First-principles data

1. Zr4CO (P2/m): HSE calculated E_gap 0.00 eV
2. Pt4Ni5 (I4/mmm), (100) face, 7.8 Å thin film: PBEsol+DMFT calculated E_gap 0.00 eV